First-principles data

formula & symmetry & functional & E_hull [meV/atom] & E_coh per atom [eV/atom] & density [g cm⁻³] & spin-orbit-corrected formation energy per atom [eV/atom] \\
\hline
ThInTlCl₆ & P3̄1c & r²SCAN+rVV10 & 86 & 4.01 & 4.09 & -1.854 \\